Computed values

According to transition-state theory on optB88-vdW//r2SCAN+rVV10 (no better than guessing on published processes), the initial uptake of bis(ethylcyclopentadienyl)ruthenium after the inhibitor benzenethiol (100 Pa; a layer with a one-molecule gap in each cell wherever it stays) on bare Cu(111) versus methylated amorphous SiO2 (a model of SiOCH), with 2.8 Si-CH3 and 1.4 OH per nm² (precursor at 10 Pa) (remark: r2SCAN+rVV10 missed its lab check on sticking probabilities; first steps on ideal surfaces, not a film's selectivity; one patch of a glass that a learned potential made; the limits are for a further step that takes 1 s or no time; the slab may have a lower form; this approach missed its lab check on selectivity; uptake on Cu(111) may be too high; uptake on SiOCH may be too high) has a lower limit of log10 of the uptake-rate ratio Cu(111)/SiOCH at 150 °C of -14.7 and an upper limit of log10 of the uptake rate on Cu(111) over that on SiOCH at 150 °C of -11.0.